Computed values

[r2SCAN meta-GGA] Hf2Ni4ZnAl (space group P-3m1, trigonal), (10-10) surface, 3.5-Å-thick slab (remark: doubtful): density of states N(E) averaged over approximately EF ± 0.2 eV = 0.841 states/eV per atom